V₂AlC in No. 194, Al-site Ti (Ti(Al))
functional: r2SCAN
magnetic moment on the Ti atom: 0 μB
relaxation volume: 2.4 Å³
minimum Ti-V distance: 2.74 Å
minimum Ti-Al distance: 2.87 Å